formula; symmetry; system; functional; remark; result
amorphous In-Ga oxide (In:Ga = 1:2); -; "O atom (bonded to 1 In and 2 Ga; 2.81 Å from the defect) at interstitial H (charge +1; as a hydroxyl; nearest metals Ga at 2.5 Å, In at 2.9 Å, In at 2.9 Å, Ga at 3.0 Å and Ga at 3.2 Å)"; HSE06 on r2SCAN geometries; "such values missed their lab check; a learned potential made the glass; the structure isn't a minimum in HSE06"; quadrupole coupling C_Q of ¹⁷O 5.67 MHz
gas-phase proton-transfer reaction BI2CH3 + HI → BI3 + CH4; -; -; ωB97M-V//ωB97X-D3(BJ); this method missed its lab check on activation energies; activation enthalpy at 298 K (from separated reactants, singlet path) 117.4 kJ/mol
metal-ferroelectric-metal stack of (001)-oriented Pca2_1 Hf0.5Zr0.5O2 and Si-terminated CoSi2(001) at zero bias; -; 8 cation planes thick, ordered alloy, fluorite-type CoSi2 strained to fit the film, abrupt single-domain model, polarization counted from cubic fluorite, with 1/2 O added for each outermost cation at its top interface, polarized toward the top interface; LDA on r2SCAN+rVV10 geometries; "not checked against measurements; the electrode is strained by up to 5.1%; includes any change in the interface's reconstruction"; energy change from the stoichiometric interface (relative to O2 at 0 K, uncorrected) -4.22 eV per O added
wurtzite GaN; P63mc; Cd on Ga's site next to F on N's site, charge 0, spin 1/2, about C1 symmetry, nucleus: Ga with 4 N at 1.93 to 1.96 Å, 3.12 Å from the atom with the most spin; r2SCAN on HSE06 geometries; "this charge is never the stable one; the isotropic part lacks core polarization; in a test radical the isotropic part was over 25% off the all-electron value"; "isotropic ⁶⁹Ga hyperfine coupling a 92.3 MHz; axial ⁶⁹Ga hyperfine coupling b (A∥ = a + 2b) 3.60 MHz"
W/Cu(111) (single adatom, B step, triangular microfacet); -; -; RPBE; "the same calculation in r2SCAN+rVV10 missed its lab check on metal adatoms; the adatom is metastable, as it's lower once it enters or rearranges the surface; functionals disagree on its spin"; adsorption energy at the step's foot, from the free atom (negative if bound) -3.644 eV
amorphous Ga-Zn-O with Ga:Zn = 2:1; -; Ga atom (bonded to 4 O at 1.83 to 1.90 Å), defect-free, quenched sample 3; LAK on r2SCAN geometries; "such values missed their lab check; a learned potential made the glass"; quadrupole coupling C_Q of ⁷¹Ga -12.3 MHz
O-deficient, Ho-doped monoclinic HfO2 (P21/c), 6.25% of cation sites holding Ho and 1.56% of O sites empty for charge neutrality; -; stress-free, one quasi-random Hf30Ho2O63 cell; r2SCAN; not checked against measurements; mean optical permittivity 4.48
titanium trialuminide; I4/mmm; freestanding 0.75-nm-diameter nanowire oriented along the [001] direction, D022 structure, 24 atoms per repeat, as Al18Ti6; PBEsol on rescaled r2SCAN geometries; "this method missed its lab check on elements' work functions; partly reconstructed from the ideal cut"; work function 3.86 eV
β-gallium oxide; C2/m; H-C pair (H_i–C_O), on the O site with 3 Ga neighbours at a mean 1.91 Å, net spin 1 μB at charge 0 and 0 μB at charge -1; HISS; "one charge is never the lowest (negative U); such values missed their lab check"; emission width at 0 K (electron capture at charge 0) 0.58 eV
HF-promoted aqueous hydrolysis of SiCl2(OH)-Cl at the Si-Cl bond; -; 3 further explicit waters, etchant at 1 mol/L, associative path; DLPNO-CCSD(T)/CBS//B3LYP-D4 plus ωB97M-V/SMD solvation; "this method missed its lab check; another of the molecules may react from a side branch more easily"; Gibbs energy barrier at 25 °C (largest rise from the reactants or any minimum reached first) 57.4 kJ/mol
a shorted capacitor of tetragonal (P4mm) KNbO3 (001) between V(001) electrodes; -; 16 cation planes thick, ending in NbO2 below and KO above, bcc V strained to fit the film, abrupt single-domain model, polarized away from the top interface, reached by spontaneous reversal from the opposite polarity, planes counted from the interface that the polarization points away from; r2SCAN+rVV10; "not checked against measurements; the electrode is strained by up to 5.8%"; "out-of-plane polar cation-anion offset in cation plane 13 0.10 Å; out-of-plane polar cation-anion offset in cation plane 14 0.13 Å; out-of-plane polar cation-anion offset in cation plane 15 0.08 Å; out-of-plane polar cation-anion offset in cation plane 16 0.04 Å"
C; Fd-3m; S on C's site next to S on C's site, charge -1, spin 1/2, about Cs symmetry, nucleus: S with 5 C at 1.79 to 1.92 Å and 1 S at 2.35 Å, part of the defect, 2.35 Å from the atom with the most spin; r2SCAN on HSE06 geometries; -; "quadrupole coupling eQVzz/h of ³³S 16.2 MHz; net spin on the atom (in its Voronoi cell) 0.014 electrons"